Simulation summary

MS0 gives NbRhAl₂ [P4/mmm] an electronic DOS in a window of about ±0.2 eV centered on the Fermi energy of 0.356 states/eV per atom.
DFT (PBEsol) gives Zr₂PtH₂ [I4/mmm] an electronic DOS in a window of about ±0.2 eV centered on the Fermi energy of 0.679 states/eV per atom, a Voigt–Reuss–Hill shear modulus of 36.83 GPa, a Hill-averaged Young's modulus of 102.6 GPa, a c11 of 191.6 GPa, a c12 of 122.0 GPa and a c13 of 148.0 GPa.